Calculated properties

[DFT (r2SCAN)] CaMgPd2 (space group P4/mmm): net magnetic moment μ = 0.00 μ_B/atom
[rev-vdW-DF2] Cu1 O3 Sr2 (space group Immm, #71): net magnetic moment μ = 0.00 μ_B/atom
[r²SCAN+rVV10] ordered PtIn1.5Ga0.5 (space group P4_2/mcm, #132): net magnetic moment μ = 0.00 μ_B/atom
[DFT (r2SCAN)] Y2AsTe (space group P63/mmc): net magnetic moment μ = 0.00 μ_B/atom
[DFT (r2SCAN)] Be1 La1 Si1 (space group P-6m2, #187): net magnetic moment μ = 0.25 μ_B/atom
[r²SCAN+rVV10] Cl1 Cu1 Te2 (space group P2_1/c, #14): net magnetic moment μ = 0.00 μ_B/atom
[r²SCAN+rVV10] BaIrAs (space group P213): net magnetic moment μ = 0.00 μ_B/atom
[r²SCAN+D4] Bi2 Po1 Te2 (space group P-3m1, #164): net magnetic moment μ = 0.00 μ_B/atom
[hybrid DFT (HSE06)] As2 Ga4 Se3 (space group Imm2, #44): net magnetic moment μ = 0.00 μ_B/atom
[r²SCAN+rVV10] Mo2 O11 V2 (space group C2, #5): net magnetic moment μ = 0.00 μ_B/atom
[DFT (r2SCAN)] rock-salt CrN (space group Fm-3m): net magnetic moment μ = 0.00 μ_B/atom
[DFT (r2SCAN)] Al1 F4 Na1 (space group P2_1/m, #11): net magnetic moment μ = 0.00 μ_B/atom
[DFT (r2SCAN)] Ge2 Ta3 (space group P4/mbm, #127): net magnetic moment μ = 0.00 μ_B/atom
[DFT (r2SCAN)] TbNi2CuSi6 (space group P4/nmm) (remark: 4f moments left out): net magnetic moment μ = 0.00 μ_B/atom
[DFT (r2SCAN)] Ca1 Lu1 Ni1 (space group Pmmn, #59): net magnetic moment μ = 0.00 μ_B/atom
[DFT (r2SCAN)] B2 Ca1 Ni8 Th1 (space group P6/mmm, #191): net magnetic moment μ = 0.00 μ_B/atom
[hybrid DFT (HSE06)] Na1 O3 Pb2 Rb1 (space group R32, #155): net magnetic moment μ = 0.00 μ_B/atom
[DFT (r2SCAN)] B2 Rh3 Y1 (space group P6/mmm, #191): net magnetic moment μ = 0.00 μ_B/atom
[DFT (r2SCAN)] Au2 Cu1 Nb1 S4 (space group P-42m, #111): net magnetic moment μ = 0.00 μ_B/atom
[DFT (r2SCAN)] As2 Li3 Y1 (space group P-3m1, #164): net magnetic moment μ = 0.00 μ_B/atom
[DFT (r2SCAN)] SrRh2O4 (space group Pmmn): net magnetic moment μ = 0.00 μ_B/atom
[DFT (r2SCAN)] KMg2Cd2As3 (space group P-4m2): net magnetic moment μ = 0.00 μ_B/atom
[DFT (r2SCAN)] Na2MgGeO4 (space group C2221): net magnetic moment μ = 0.00 μ_B/atom
[DFT (r2SCAN)] La5DyAl2 (space group Amm2) (remark: 4f moments left out; the magnetic order is undecided): net magnetic moment μ = 0.06 μ_B/atom